DFT results

We ran r2SCAN on an O atom (bonded to 3 Ga; to 4 Ga without the defect; 2.13 Å from the defect) at an O vacancy holding one H (charge +1; as H on metal; the missing O was bonded to 3 Ga; nearest metals Ga at 1.9 Å, Ga at 2.2 Å, Ga at 2.3 Å, Ga at 3.3 Å and Ga at 3.7 Å) in Ga2O3 in the amorphous state (remark: such values missed their lab check; a learned potential made the glass) and found that its quadrupole coupling C_Q of ¹⁷O is 5.74 MHz and its field-gradient asymmetry η is 0.22.

We ran LAK on r²SCAN geometries on an O atom (bonded to 4 In; 2.74 Å from the defect) (the lower in coupling of 2 such) at an O vacancy holding one H (charge +1; as H on metal; the missing O was bonded to 4 In; nearest metals In at 2.2 Å, In at 2.2 Å, In at 2.3 Å, In at 2.3 Å and In at 3.4 Å) in amorphous phase of In-Ga-Zn-O with 10:1:1 cation stoichiometry (remark: such values missed their lab check; a learned potential made the glass) and found that its quadrupole coupling C_Q of ¹⁷O is -1.36 MHz.

When an O atom (bonded to 3 In and 1 Zn; 3.30 Å from the defect) at an O vacancy holding two H (charge 0; as two H on metals; the missing O was bonded to 3 In and 1 Ga; nearest metals In at 2.2 Å, In at 2.2 Å, In at 2.2 Å, Ga at 2.3 Å and In at 3.1 Å) in amorphous phase of In-Ga-Zn-O with 4:1:1 cation stoichiometry is calculated with LAK on r²SCAN geometries (remark: such values missed their lab check; a learned potential made the glass), the quadrupole coupling C_Q of ¹⁷O is 2.33 MHz.

We ran LAK on r²SCAN geometries on an O atom (bonded to 2 In and 2 Zn; 3.63 Å from the defect) at an O vacancy (charge +2; the missing O was bonded to 3 In and 1 Zn; nearest metals In at 2.3 Å, In at 2.3 Å, Zn at 2.6 Å, In at 2.6 Å and In at 3.7 Å) in amorphous phase of In-Ga-Zn-O with 5:1:3 cation stoichiometry (remark: such values missed their lab check; a learned potential made the glass) and found that its quadrupole coupling C_Q of ¹⁷O is 2.68 MHz.

We ran r2SCAN on an O atom (bonded to 3 In and 1 Zn at 1.99 to 2.17 Å) in amorphous phase of In-Ga-Zn-O with 2:2:1 cation stoichiometry (defect-free quenched configuration #6) (remark: such values missed their lab check; a learned potential made the glass) and found that its quadrupole coupling C_Q of ¹⁷O is 1.95 MHz and its field-gradient asymmetry η is 0.54.

When an O atom (bonded to 2 In and 2 Zn; 3.97 Å from the defect) at an O vacancy (charge 0; the missing O was bonded to 1 Ga and 2 Zn; nearest metals Ga at 1.6 Å, Zn at 1.6 Å, Zn at 2.8 Å, Zn at 3.0 Å and Zn at 3.3 Å) in amorphous phase of In-Ga-Zn-O with 2:1:1 cation stoichiometry is calculated with r2SCAN (remark: such values missed their lab check; a learned potential made the glass), the quadrupole coupling C_Q of ¹⁷O is 1.72 MHz and the field-gradient asymmetry η is 0.31.

When an O atom (bonded to 2 Ga and 1 Zn; 3.08 Å from the defect) at an O vacancy (charge +2; the missing O was bonded to 1 In, 2 Ga and 1 Zn; nearest metals In at 2.2 Å, Zn at 2.4 Å, Ga at 2.5 Å, Ga at 2.8 Å and In at 3.1 Å) in amorphous InGaZnO4 (cooled at 3 K/ps) is calculated with HSE06 on r²SCAN geometries (remark: such values missed their lab check; a learned potential made the glass; the sign means little, as η is near 1), the quadrupole coupling C_Q of ¹⁷O is -6.09 MHz.

When an O atom (bonded to 3 In and 1 Ga; 3.29 Å from the defect) at interstitial H (charge -1; as H on metal; nearest metals In at 1.9 Å, In at 1.9 Å, Zn at 2.7 Å, In at 3.2 Å and In at 3.3 Å) in amorphous In-Ga-Zn oxide (In:Ga:Zn = 3:2:1) is calculated with HSE06 on r²SCAN geometries (remark: such values missed their lab check; a learned potential made the glass; usually not the lowest form at this charge), the quadrupole coupling C_Q of ¹⁷O is -2.76 MHz.

When an O atom (bonded to 2 In and 2 Zn at 1.89 to 2.34 Å) in amorphous phase of In-Ga-Zn-O with 3:1:2 cation stoichiometry (defect-free quenched configuration #7) is calculated with r²SCAN with semicore states (remark: such values missed their lab check; a learned potential made the glass), the quadrupole coupling C_Q of ¹⁷O is 2.67 MHz.

We ran LAK on r²SCAN geometries on an O atom (bonded to 2 In and 2 Ga; to 2 In and 1 Ga without the defect; 3.47 Å from the defect) at interstitial H (charge -1; as a hydroxyl; nearest metals Ga at 2.3 Å, Ga at 2.6 Å, Ga at 2.7 Å, In at 2.8 Å and Ga at 3.1 Å) in amorphous ternary oxide containing indium and gallium in a mole ratio of 1 to 2 (remark: such values missed their lab check; a learned potential made the glass; metals trap two of the electrons, and in HSE06 such forms are almost never as stable as charge +1; includes a lasting rearrangement of the glass) and found that its quadrupole coupling C_Q of ¹⁷O is -2.41 MHz.

When an O atom (bonded to 2 In and 1 Ga; 3.75 Å from the defect) at interstitial H (charge -1; as a hydroxyl; nearest metals In at 2.6 Å, Ga at 2.8 Å, Ga at 2.8 Å, In at 2.9 Å and Ga at 3.0 Å) in amorphous ternary oxide containing indium and gallium in a mole ratio of 3 to 1 is calculated with r2SCAN (remark: such values missed their lab check; a learned potential made the glass; it may ionize in a larger cell; metals trap two of the electrons, and in HSE06 such forms are almost never as stable as charge +1), the quadrupole coupling C_Q of ¹⁷O is 5.14 MHz and the field-gradient asymmetry η is 0.36.

We ran HSE06 on r²SCAN geometries on an O atom (bonded to 2 In and 2 Zn; to 2 In and 3 Zn without the defect; 3.38 Å from the defect) at an O vacancy (charge +2; the missing O was bonded to 1 In and 3 Zn; nearest metals Zn at 2.0 Å, Zn at 2.2 Å, Zn at 2.5 Å, In at 2.6 Å and Zn at 3.4 Å) in amorphous ternary oxide containing indium and zinc in a mole ratio of 1 to 1 (remark: such values missed their lab check; a learned potential made the glass) and found that its quadrupole coupling C_Q of ¹⁷O is -2.03 MHz.

We ran r2SCAN on an O atom (bonded to 1 In and 3 Zn; 3.31 Å from the defect) at an O vacancy holding two H (charge +2; as one H on metal and a hydroxyl; the missing O was bonded to 3 In; nearest metals In at 2.1 Å, In at 2.2 Å, In at 2.9 Å, Zn at 3.5 Å and In at 3.6 Å) in amorphous ternary oxide containing indium and zinc in a mole ratio of 1 to 5 (remark: such values missed their lab check; a learned potential made the glass) and found that its quadrupole coupling C_Q of ¹⁷O is 3.49 MHz and its field-gradient asymmetry η is 0.38.

We ran LAK on r²SCAN geometries on an O atom (bonded to 3 In; to 4 In without the defect; 3.48 Å from the defect) at interstitial H (charge +1; as a hydroxyl; nearest metals Zn at 2.4 Å, Zn at 2.4 Å, In at 2.7 Å, In at 2.8 Å and In at 2.8 Å) in amorphous phase of In-Ga-Zn-O with 2:1:3 cation stoichiometry (remark: such values missed their lab check; a learned potential made the glass) and found that its quadrupole coupling C_Q of ¹⁷O is 3.61 MHz.

When an O atom (bonded to 1 Ga and 3 Zn; 2.99 Å from the defect) at interstitial H (charge -1; as a hydroxyl; nearest metals Zn at 2.4 Å, Ga at 2.5 Å, Zn at 2.5 Å, Zn at 2.5 Å and Ga at 3.0 Å) in amorphous ternary oxide containing gallium and zinc in a mole ratio of 1 to 2 is calculated with HSE06 on r²SCAN geometries (remark: such values missed their lab check; a learned potential made the glass; metals trap two of the electrons, and in HSE06 such forms are almost never as stable as charge +1), the quadrupole coupling C_Q of ¹⁷O is -3.47 MHz.

When an O atom (bonded to 2 In and 1 Ga; 3.56 Å from the defect) at an O vacancy (charge +2; the missing O was bonded to 2 In and 2 Zn; nearest metals Zn at 2.0 Å, In at 2.4 Å, In at 2.4 Å, Zn at 3.0 Å and Ga at 3.4 Å) in amorphous phase of In-Ga-Zn-O with 1:1:2 cation stoichiometry is calculated with LAK on r²SCAN geometries (remark: such values missed their lab check; a learned potential made the glass; includes a lasting rearrangement of the glass), the quadrupole coupling C_Q of ¹⁷O is -3.52 MHz.